First-principles data

Zn2SiO4 (I-42d) | PBEsol | energy relative to the Pbam structure: -113.1 meV/atom
Ta₂O₅ (I4/mmm) | MACE-MPA-0+D3(BJ) (machine-learned potential) | energy relative to the Pbam structure: 65.61 meV/atom